Simulation summary

With LAK on r²SCAN geometries, we obtain for a Zn atom (bonded to 4 O; 3.63 Å from the defect) at an O vacancy (charge +2; the missing O was bonded to 1 Ga and 2 Zn; nearest metals Zn at 2.0 Å, Ga at 2.0 Å, Zn at 2.5 Å, Zn at 3.2 Å and Ga at 3.2 Å) in amorphous Ga-Zn oxide (Ga:Zn = 1:5) (remark: such values missed their lab check; a learned potential made the glass) a quadrupole coupling C_Q of ⁶⁷Zn of -20.0 MHz.

With optB88-vdW//rev-vdW-DF2, we obtain for the reaction Al(CH3)2* + ScBr3* → Al(CH3)2Br* + ScBr2* on Al/Sc-terminated Al3Sc(111) (remark: this method puts whole depositions too far uphill) a reaction energy (each species adsorbed separately) of 0.90 eV.